* ordered Zr0.5Ti0.5SnS4, sheet, +3% equibiaxial in-plane strain: HSEsol electron affinity 5.7 eV
* SnBiInTe4, sheet: HSE06@PBE (remark: doubtful) electron affinity 4.4 eV
* CuInP2Se6, sheet, uniaxial strain of -1% parallel to the shortest primitive vector: r2SCAN electron affinity 4.2 eV
* ZrS2, sheet, +4.8% in-plane uniaxial strain perpendicular to the shortest lattice vector, other dimensions fixed: PBEsol electron affinity 5.3 eV
* V2MoO8, sheet, +1% uniaxial strain along a shortest lattice vector: rSCAN (remark: doubtful) electron affinity 7.3 eV
* GeP, sheet, +0.5% equibiaxial in-plane strain: r2SCAN electron affinity 4.0 eV
* CdPb3O4, sheet, +2.4% equibiaxial in-plane strain: LDA (remark: doubtful) electron affinity 3.0 eV
* GeBiSbTe4, sheet: HSE06@PBE (remark: doubtful) electron affinity 3.9 eV
* ZrSSe, sheet: HSE06@PBE (remark: doubtful) electron affinity 4.7 eV
* Zr2S3Se, sheet: PBEsol electron affinity 5.3 eV
* SnO, sheet: PBEsol electron affinity 2.6 eV
* TlI, sheet: PW91 electron affinity 2.7 eV
* ordered Hf0.75Zr0.25SeTe, sheet, +3% equibiaxial in-plane strain: PBE (remark: doubtful) electron affinity 4.7 eV
* GaSe, sheet, same cell size and shape as GaS: PBEsol (remark: doubtful) electron affinity 3.6 eV
* GeS, sheet, +1.2% equibiaxial in-plane strain: PBE0@PBE electron affinity 2.7 eV
* AgCrP2Se6, sheet, +3.6% in-plane uniaxial strain perpendicular to the shortest lattice vector, other dimensions fixed: PBEsol electron affinity 4.6 eV
* BiOI, sheet: LAK electron affinity 4.3 eV
* GeSc2SeTe3, sheet: rev-vdW-DF2 (remark: doubtful) electron affinity 4.9 eV
* HfS3, sheet, +2.4% equibiaxial in-plane strain: PW91 electron affinity 4.8 eV
* MoO3, sheet, uniaxial strain of +1% in the sheet plane, transverse to the shortest primitive vector: PW91+SOC electron affinity 6.6 eV
* SnBiScSe4, sheet: PBE (remark: doubtful) electron affinity 5.1 eV
* ordered Ge0.5Sn0.5I2, sheet, +1.5% equibiaxial in-plane strain: PBE+D3(BJ) electron affinity 4.1 eV
* GeSe, sheet, -2% uniaxial strain in its plane, at right angles to a shortest lattice vector: PBE electron affinity 3.4 eV
* BiSb5Se9, sheet, uniaxial strain of +0.8% in the sheet plane, transverse to the shortest primitive vector: WC electron affinity 5.0 eV